1. Pd5AuIn6 intermetallic (#10): PBEsol bulk modulus 126 GPa
2. Co4CuSe8 (cobalt copper selenide) (#216), (001) surface plane, film thickness 4.9 Å: vdW-DF3-opt2 electronic density of states near the Fermi level (within about 0.2 eV) 0.895 states/eV per atom